DFT results

| compound | space group | system | theory | remark | result |
|---|---|---|---|---|---|
| monoclinic Pb2Mg2P3As | C2 | - | LDA | doubtful: the gap is so narrow that the bands may be inverted | hole effective mass (harmonic mean over directions) 0.107 m₀ |
| tetragonal AgGdOSe | P4/nmm | - | PBEsol | - | hole effective mass (harmonic mean over directions) 0.392 m₀; maximum local spin moment 6.770 μ_B |
| orthorhombic Al2SiO5 | Pnnm | [100]–[001] shear strain: +1.8% | r2SCAN | - | hole effective mass (harmonic mean over directions) 3.212 m₀; strain energy Es 0.918 meV per atom; shear stress 1.522 GPa |
| Ba2Pd2SeS3 | C2 | - | HLE16 | doubtful | hole effective mass (harmonic mean over directions) 2.112 m₀ |
| trigonal Cu2ScYO4 | P-3m1 | -1.2% isotropic strain within the (0001) plane | TASK | doubtful | hole effective mass (harmonic mean over directions) 6.446 m₀ |
| orthorhombic rubidium hexafluorotantalate (RbTaF6) | Cmme | at 2.5 GPa | optB88-vdW | doubtful | hole effective mass (harmonic mean over directions) 3.899 m₀ |
| orthorhombic Ca2Sr2SiGe | Imma | +3% isotropic strain within the (001) plane | GLLB-SC | doubtful | hole effective mass (harmonic mean over directions) 2.014 m₀ |
| triclinic Al4Se4BrClI2 | P1 | - | HSE06+D3 | doubtful | hole effective mass (harmonic mean over directions) 0.724 m₀ |
| monoclinic Zr3PbSrO8 | Cm | - | r2SCAN | doubtful | hole effective mass (harmonic mean over directions) 1.454 m₀ |
| triclinic C20H19NO4 | P-1 | -1.2% isotropic strain within the (010) plane | rVV10 | doubtful | hole effective mass (harmonic mean over directions) 4.234 m₀ |
| C4H10Cl2N10Zn | C2/c | at 4 GPa | HISS | doubtful | hole effective mass (harmonic mean over directions) 6.027 m₀ |
| orthorhombic HgMg3Se2Te2 | Amm2 | - | LDA | - | hole effective mass (harmonic mean over directions) 0.238 m₀ |
| 1:2 ordered perovskite barium magnesium tantalate | - | at 3 GPa | PBEsol | doubtful | hole effective mass (harmonic mean over directions) 1.242 m₀ |
| orthorhombic AlScBa3O6 | Cmmm | - | vdW-DF2 | - | hole effective mass (harmonic mean over directions) 1.399 m₀ |
| tetragonal AlAgSiSe4 | I-4 | - | PBEsol | - | hole effective mass (harmonic mean over directions) 0.974 m₀; shear modulus (VRH average) 20.82 GPa; VRH Young's modulus 52.89 GPa; second-order elastic constant C11 55.83 GPa; second-order elastic constant C12 24.18 GPa |
| tetragonal TlAlAg2S4 | I-4 | - | PBEsol | doubtful | hole effective mass (harmonic mean over directions) 0.382 m₀ |
| tetragonal Cu2SrO2 | I41/amd | - | LDA | - | hole effective mass (harmonic mean over directions) 0.731 m₀ |
| monoclinic magnesium diphosphate (Mg2P2O7) | P21/c | - | r2SCAN | - | hole effective mass (harmonic mean over directions) 3.062 m₀ |
| triclinic C4H10Se | P1 | +1% isotropic strain within the (010) plane | TASK | - | hole effective mass (harmonic mean over directions) 4.583 m₀ |
| monoclinic InScLa2O6 | C2/m | - | HSE06 | doubtful | hole effective mass (harmonic mean over directions) 2.026 m₀ |
| orthorhombic AuC2N3 | Cmcm | - | rev-vdW-DF2 | doubtful | hole effective mass (harmonic mean over directions) 0.867 m₀ |
| rhombohedral Pb3MgSe2Te2 | R3m | under biaxial strain of -3% in the (10-10) plane, other dimensions fixed | PBEsol | doubtful: the gap is so narrow that the bands may be inverted | hole effective mass (harmonic mean over directions) 0.115 m₀ |
| Ba3Lu2Se6 | I4/mmm | - | MS0 | - | hole effective mass (harmonic mean over directions) 0.571 m₀ |
| NaLi2LuP2 | P-3m1 | - | TASK | - | hole effective mass (harmonic mean over directions) 0.366 m₀ |
| CI3F3Sn | C2/m | - | r2SCAN+D3(BJ) | - | hole effective mass (harmonic mean over directions) 1.563 m₀ |
| monoclinic BaO6Br2 | C2/c | - | PBEsol | doubtful | hole effective mass (harmonic mean over directions) 3.154 m₀ |
| rhombohedral SnAt2 | R-3m | in the unit cell of PbAt2 | LDA | - | hole effective mass (harmonic mean over directions) 0.392 m₀ |
| cubic GaYBr6 | Fm-3m | - | PBEsol | doubtful | hole effective mass (harmonic mean over directions) 1.155 m₀ |
| trigonal Mo2S2SeTe | P3m1 | -3% isotropic strain within the (0001) plane | r2SCAN+rVV10 | - | hole effective mass (harmonic mean over directions) 1.499 m₀; strain energy Es 29.00 meV per atom; average of the two in-plane principal stresses (tension taken as positive) -7.845 GPa |
| SrGaSiH | P3m1 | +2.4% biaxial strain in the (10-10) plane, other dimensions held | HSE06 | doubtful: two programs disagree under PBEsol | hole effective mass (harmonic mean over directions) 0.202 m₀ |
| C14H14Cl2N2OZn | P-1 | - | r2SCAN+D3(BJ) | doubtful | hole effective mass (harmonic mean over directions) 1.995 m₀ |
| monoclinic Mg2Si2SbPAs2 | C2 | - | EV93 | - | hole effective mass (harmonic mean over directions) 0.290 m₀ |